Simulation summary

crystal, system, functional, remark, centre energy of the second-lowest minority-spin Ti d band in the conduction band relative to E_v [eV], lower edge of the second-lowest minority-spin Ti d band in the conduction band relative to the VBM [eV], top of the second-lowest minority-spin d level of Ti in the conduction band relative to E_V [eV], "titanium (Ti) d level filling, second-lowest minority-spin level in the conduction band [%]", Ti site share of the second-lowest spin-minority Ti d resonance in the conduction band [%]
InAs (F-43m) at a substitutional Ti doping level of 5.6×10²⁰ cm⁻³ (In-site dopant fraction x = 3.12%), "neutral dopant superlattice, lattice fixed at the undoped r2SCAN+rVV10 value, -42m site, without SOC", TASK on r2SCAN geometries, "not checked against measurements; another form is close in energy, and other methods may prefer it", 2.71, 2.50, 3.07, 0.0, 42